DFT results

At the DFT (PBEsol) level, HfLa2O2 [I4/mmm] shows a cell volume per atom of 23.9 Å3/atom. At the hybrid DFT (HSE06) level, Pd2ZnZr [P63/mmc] (keeping the MgZrPd2 lattice) shows a bulk modulus of 117 GPa.